DFT results

SrTe<sub>2</sub> (I4/mcm) by the RPA on formation and cohesion (on r2SCAN's orbitals) → RPA atomization energy per atom 3.34 eV atom⁻¹, formation energy from exact exchange plus RPA correlation (EXX+RPA) -1.355 eV atom⁻¹
Ca<sub>2</sub>In (101) (Pnma) by r2SCAN → specific surface energy 0.72 J/m2
CuAl2-type dichromium boride by r2SCAN → mass density 6.88 g/cm³, energy relative to the most stable decomposition products 66 meV atom⁻¹, energy of cohesion 4.61 eV atom⁻¹, density of states at the Fermi level 0.71 per eV per atom; vs expt.: density = 6.53 g/cm³ (tetragonal)
Ba2Ca(BO3)2 (C2/m) by HSE06 → computed band gap 5.90 eV
LaFe2H6 (P6/mmm) by r2SCAN → magnetic moment 0.00 μB/atom
FeCo6 (C2/m), (40-1) surface by r2SCAN → specific surface energy 2.50 J/m2
K<sub>2</sub>BaSb<sub>2</sub>O<sub>7</sub> (I4/mmm) by r2SCAN → rigidity modulus 54 GPa, Young modulus 137 GPa
CaAl4O7 (C2/c) by HSE06 → computed band gap 5.83 eV